DFT results

Compound  Symmetry  Case  Theory  Result
hexagonal CsSnP  P6₃mc, hexagonal  -  r²SCAN  theoretical Kane energy at the minimum direct band gap 1.17 eV
NaAlVO4F  C2/c  -  r²SCAN  highest zone-centre vibrational wavenumber excluding the longitudinal-optical (LO) shift 946 cm-1; position of the strongest Raman peak between 700 and 1400 cm⁻¹ 923 cm-1; Raman efficiency of the most intense line between 700 and 1400 cm⁻¹ 209.7 10⁻⁹ per cm and steradian; total Raman scattering efficiency in the 700–1400 cm⁻¹ range (excluding LO modes) 254.4 10⁻⁹ per cm and steradian; integrated intensity of the strongest Raman peak between 700 and 1400 cm⁻¹ relative to the whole spectrum 44 %
rhombohedral In₃AsSe₂S  R3m, rhombohedral  -  DD-r2SCANH with spin-orbit coupling  Eg^dir − Eg (DD-r2SCANH) 0.02 eV
orthorhombic cadmium selenite  Pnma, orthorhombic  temperature: 300  Boltzmann equation in PET-MAD, on a structure that the potential relaxed and DFT didn't  off-diagonal share of the lattice thermal conductivity at 300 K in an MLIP-based BTE calculation 8 %; four-phonon scattering fraction for heat-carrying phonons at 300 K (BTE, MLIP) 6 %; mean free path above which phonons carry half of the heat at 300 K (Boltzmann transport, machine-learned potential) 17.7 nm